First-principles data

DFT-r2SCAN gives the (0 0 1) facet of stannite CdAg2GeSe4 (remark: may be polar) a γ_surf of 0.89 J/m².

DFT-r2SCAN predicts that the (10-10) facet of Pt3Sc3Li2 (#193) has a vacuum work function of 3.97 eV.

r2SCAN+rVV10 predicts that 2H-GaAs has an enthalpy of formation of -0.42 eV per atom. Experiment gives GaAs (F-43m) a formation enthalpy of -71 kJ/mol (298 K).

G0W0 with spin-orbit coupling gives In2ZnAg2S5 (#20) a calculated VBM–CBM gap of 1.74 eV.